[PBEsol ΔSCF on r²SCAN+rVV10 geometries] pristine Ru(0001), surface Ru atom (bonded to 9 Ru, and to N of the adsorbate; level with the adsorbate-free surface's top heavy atom; one of 2 alike) beside the adsorbed product of the step SiMe3(NMe2) → SiMe3* + NMe2*, adsorption density 0.99 nm⁻² (remark: its lab check passed, but had no case like this; the product may have lower forms): core-level Ru 3d5/2 binding energy (from the Fermi level, calibrated to one measured line) = 279.82 eV, core-level Ru 3d5/2 binding-energy shift (relative to the substrate's own line) = -0.18 eV